Formula  Space group  System  Method  Remark  Result
scandium dioxide (ScO2)  C2/m, no. 12  (11-1) surface  band alignment (HSE06, as a correction to r2SCAN+rVV10)  -  lower of the HSE06 electron and hole injection barriers from InP 1.56 eV
Sr2Cu2CoO2S2(105) slab  I4/mmm, no. 139  -  band alignment (HSE06, as a correction to r2SCAN+rVV10)  about 0.5 eV less on a face of like energy  lower of the HSE06 electron and hole injection barriers from InP -1.01 eV; E_v(InP) − E_v (HSE06, lowest-energy facet) -1.01 eV
CuIn2AsTe2(001) slab  I-4m2, no. 119  -  band alignment (HSE06, as a correction to r2SCAN+rVV10)  -  lower of the HSE06 electron and hole injection barriers from InP -0.50 eV; E_v(InP) − E_v (HSE06, lowest-energy facet) -0.50 eV; ΔE_c relative to InP (HSE06, most stable surface) -0.30 eV
Sr2FeSbO6(100) slab  C2/m, no. 12  -  band alignment (HSE06, as a correction to r2SCAN+rVV10)  from the mean of two faces 2.2 eV apart; about 0.9 eV more on a face of like energy  lower of the HSE06 electron and hole injection barriers from InP -0.08 eV
Cd4OS3(010) slab  Pmn21, no. 31  -  band alignment (HSE06, as a correction to r2SCAN+rVV10)  -  lower of the HSE06 electron and hole injection barriers from InP -0.91 eV; E_v(InP) − E_v (HSE06, lowest-energy facet) 1.28 eV; ΔE_c relative to InP (HSE06, most stable surface) -0.91 eV
Cu3VTe3Se(10-11) slab  R3m, no. 160  -  band alignment (HSE06, as a correction to r2SCAN+rVV10)  -  lower of the HSE06 electron and hole injection barriers from InP -1.08 eV; E_v(InP) − E_v (HSE06, lowest-energy facet) -1.08 eV; ΔE_c relative to InP (HSE06, most stable surface) 0.72 eV
Li2NbOF5  Cm  (010) surface  band alignment (HSE06, as a correction to r2SCAN+rVV10)  -  lower of the HSE06 electron and hole injection barriers from InP 1.28 eV; E_v(InP) − E_v (HSE06, lowest-energy facet) 3.40 eV; ΔE_c relative to InP (HSE06, most stable surface) 1.28 eV
BaSr2Y2Cu2PtO10(11-1) slab  Cm, no. 8  -  band alignment (HSE06, as a correction to r2SCAN+rVV10)  -  lower of the HSE06 electron and hole injection barriers from InP -0.44 eV; E_v(InP) − E_v (HSE06, lowest-energy facet) -0.44 eV; ΔE_c relative to InP (HSE06, most stable surface) 2.53 eV
Sr2Cu2CoO2Se2(105) slab  I4/mmm, no. 139  -  band alignment (HSE06, as a correction to r2SCAN+rVV10)  -  lower of the HSE06 electron and hole injection barriers from InP -1.06 eV; E_v(InP) − E_v (HSE06, lowest-energy facet) -1.06 eV; ΔE_c relative to InP (HSE06, most stable surface) 1.96 eV
wurtz-stannite Li2CdGeO4(010) slab  -  -  band alignment (HSE06, as a correction to r2SCAN+rVV10)  -  lower of the HSE06 electron and hole injection barriers from InP 1.00 eV; E_v(InP) − E_v (HSE06, lowest-energy facet) 1.77 eV; ΔE_c relative to InP (HSE06, most stable surface) 1.00 eV
ZrNbO4F  P2221  (100) surface  band alignment (HSE06, as a correction to r2SCAN+rVV10)  -  lower of the HSE06 electron and hole injection barriers from InP -0.35 eV; E_v(InP) − E_v (HSE06, lowest-energy facet) 3.62 eV; ΔE_c relative to InP (HSE06, most stable surface) -0.35 eV
Sr4Zr3TiO12(001) slab  P-1, no. 2  against: InP  band alignment (HSE06, as a correction to r2SCAN+rVV10)  from the mean of two faces 1.9 eV apart; about 1.0 eV more on a face of like energy  lower of the HSE06 electron and hole injection barriers from InP 0.20 eV